Relaxed structures from a DFT study of an ordered monolayer of the phosphonic acid C18H39O3P (R-PO(OH)2 → RPO3H* + ½ H2, R = octadecyl) on bare WC(0001), ending in W

They can include metastable forms, forms that only their symmetry keeps from distorting, and reference structures, such as a clean host or a free molecule. Many lattices were held, and may come from another functional. Learned potentials proposed many of the starting structures, and made any amorphous part.

A slab (30 C, 38 H, 3 O, 1 P and 16 W atoms), relaxed in rev-vdW-DF2 with the first 12 atoms held:
88
Lattice="-5.0353 2.9071 0 0 -5.8142 0 0 0 54" pbc="T T F"
W 0 -2.907 1
W -2.518 -1.453 1
W 0 0 1
W -2.518 1.454 1
C -0.839 -4.361 2.416
C -3.357 -2.907 2.416
C -0.839 -1.453 2.416
C -3.357 0 2.416
W 0 -2.907 3.833
W -2.518 -1.453 3.833
W 0 0 3.833
W -2.518 1.454 3.833
C -0.84 -4.361 5.258
C -3.356 -2.907 5.259
C -0.84 -1.453 5.258
C -3.356 0 5.259
W -2.518 -4.36 6.687
W -0.001 -2.908 6.682
W -2.517 -1.454 6.687
W 0 0 6.683
C -0.855 -4.35 8.115
C -3.338 -2.906 8.123
C -0.851 -1.466 8.119
C -3.352 0.001 8.134
W -5.034 -2.906 9.447
W -0.003 -2.918 9.497
W -2.522 -1.447 9.543
W -2.526 1.455 9.547
O -2.634 -1.289 11.737
O -4.86 -0.055 11.799
O -2.647 1.34 11.765
H -0.406 -2.2 12.045
P -3.251 0.022 12.223
H -4.272 -2.022 13.724
C -3.31 -0.101 14.029
H -2.277 -0.336 14.339
H -0.278 -3.722 14.484
C -4.28 -1.211 14.477
H -3.561 0.881 14.467
H -0.097 -0.666 15.431
H -2.937 -2.288 15.779
C -3.939 -1.819 15.838
C -4.965 -2.867 16.271
H -0.908 -5.282 16.446
H -3.861 -1.029 16.61
H -0.735 -2.491 17.054
H -3.587 1.659 17.327
C -4.563 2.151 17.511
C -0.56 -1.811 17.911
H -1.533 -1.318 18.107
H -4.395 -2.971 18.359
H -1.378 -4.359 18.683
H -4.218 -0.225 18.933
C -0.151 -2.632 19.134
C -1.188 -3.68 19.539
H -2.155 -3.179 19.745
H -5.001 0.956 19.988
H -2.014 -0.41 20.313
H -4.845 -2.102 20.551
C -0.775 -4.505 20.758
C -1.812 0.264 21.169
H -2.775 0.77 21.385
H -0.58 -3.826 21.611
H -2.635 -2.285 21.948
H -0.43 -1.071 22.166
C -1.392 -0.565 22.382
C -2.429 -1.608 22.8
H -3.39 -1.102 23.021
H -1.189 0.111 23.236
H -3.263 1.668 23.604
H -1.045 -2.947 23.789
C -2.001 -2.434 24.013
C -3.04 -3.467 24.451
H -3.994 -2.952 24.681
H -1.783 -1.753 24.859
H -3.884 -0.175 25.257
H -1.651 -4.811 25.423
C -2.601 -4.293 25.66
C -3.639 0.492 26.107
H -4.584 1.01 26.365
H -2.371 -3.614 26.504
H -4.486 -2.061 26.887
H -2.24 -0.868 27.04
C -3.188 -0.356 27.297
C -4.232 -1.388 27.723
H -0.131 -3.804 28.043
H -2.95 0.308 28.149
H -3.876 -2.01 28.56

A slab (30 C, 38 H, 3 O, 1 P and 16 W atoms), relaxed in rev-vdW-DF2 with the first 12 atoms held:
88
Lattice="-5.0353 -2.9071 0 2.5176 -4.3607 0 0 0 54" pbc="T T F"
W -2.518 -4.361 1
W 0 -2.907 1
W -2.518 -1.454 1
W 0 0 1
C -0.839 -4.361 2.416
C -3.357 -2.907 2.416
C 1.678 -2.907 2.416
C -0.839 -1.454 2.416
W -2.518 -4.361 3.833
W 0 -2.907 3.833
W -2.518 -1.454 3.833
W 0 0 3.833
C -0.838 -4.36 5.26
C -3.357 -2.907 5.258
C 1.678 -2.906 5.258
C -0.839 -1.454 5.258
W 0 -5.813 6.685
W -2.516 -4.359 6.686
W -0.002 -2.907 6.689
W -0.001 0 6.685
C -0.832 -4.355 8.135
C -3.346 -2.903 8.116
C 1.669 -2.895 8.116
C -0.85 -1.468 8.124
W -0.01 -5.816 9.521
W -2.524 -4.371 9.507
W 0.016 -2.895 9.545
W -0.003 -0.003 9.456
O -2.547 -1.669 11.723
O -2.269 -4.234 11.826
O -0.164 -2.768 11.767
H -1.571 -4.951 11.91
P -1.609 -2.769 12.238
H -1.291 -6.45 13.786
C -1.765 -2.745 14.041
H -3.665 -3.777 14.256
C -3.249 -2.771 14.45
H -1.279 -1.812 14.38
H -1.194 -3.588 14.469
H -2.908 -5.823 15.386
H 2.006 -4.588 15.938
C -3.527 -2.352 15.894
C -2.51 -6.536 16.137
H -0.494 -5.753 16.101
H -3.105 -3.086 16.607
H 0.315 -2.17 16.945
C -2.879 -6.048 17.536
H 0.108 -3.842 17.477
C 0.655 -2.904 17.702
H -2.334 -5.107 17.751
H -2.531 -6.777 18.293
H -1.585 -1.452 18.497
H -1.784 -3.124 19.029
C 0.26 -2.416 19.096
C -1.243 -2.184 19.255
H 0.802 -1.476 19.321
H 0.602 -3.147 19.853
H -0.967 -5.095 20.051
H -3.682 -2.408 20.583
C -1.638 -1.697 20.648
C -0.623 -5.827 20.808
H -1.097 -0.757 20.874
H -1.295 -2.429 21.405
H -2.869 -4.384 21.611
H -3.059 -6.057 22.147
C -1.017 -5.34 22.202
C -2.519 -5.114 22.368
H -0.477 -4.398 22.426
H -0.669 -6.07 22.958
H 0.274 -0.763 23.184
H 0.088 -2.435 23.72
C -2.906 -4.626 23.763
C 0.628 -1.493 23.938
H -2.366 -3.684 23.982
H -2.553 -5.355 24.517
H 0.91 -4.406 24.764
H -1.796 -1.721 25.286
C 0.246 -1.006 25.336
C -1.255 -0.781 25.513
H -4.248 -2.971 25.553
H 0.601 -1.736 26.089
H -1.004 -3.718 26.333
H -1.184 -5.386 26.922
C 0.876 -4.665 26.914
C -0.629 -4.444 27.073
H 1.417 -3.727 27.139
H -1.293 -1.044 27.658
H -0.882 -4.065 28.076
